Computed values

Within MACE-MPA-0 (machine-learned potential), triclinic AlSc2YN4 (space group P1) is found to have a polycrystalline transverse sound velocity of 4.979 km s⁻¹ and a Debye temperature from elastic constants of 714.5 K.
cubic Al12Mo (space group Im-3) was studied in SevenNet-0 (machine-learned potential), where its volume per atom equals 16.8 Å³ per atom.
Sb substituting for S (site 1 of 6) in PdTiMoS6 (space group Cm) (1 in 30) was studied in PET-OMAD-S (machine-learned potential) (remark: doubtful: it includes the strain energy of another functional's geometry), where its substitution energy equals 0.91 eV.
Within PET-OMAD-S (machine-learned potential), the (010) surface plane of orthorhombic Zn2CdMgO4 (space group Amm2) (7.9 Å slab) is found to have a surface formation energy of 2.45 J/m^2.
A free-standing 2D crystal of trigonal GaInSeTe (space group P3m1) (2 monolayers) was studied in HSE06 (remark: doubtful), where its IP equals 5.75 eV.
Within PET-OMAD-S (machine-learned potential), SrInAl2Sb (space group P3m1) is found to have a formation energy of -0.20 eV per atom.
Within PBEsol, the (110) surface plane of cubic HfV2Si (space group Fm-3m) (6.5 Å slab) (remark: doubtful) is found to have a nearest-neighbor distance averaged over all atoms of 2.588 Å, a film thickness measured between the outermost atomic centers of 4.512 Å and a min. internuclear distance of 2.564 Å.
The (11-20) surface plane of rhombohedral BiNaSe2 (space group R3m) (4.9 Å slab) was studied in HSE06@PBE, where its computed lowest direct band-gap energy E_dir equals 2.082 eV.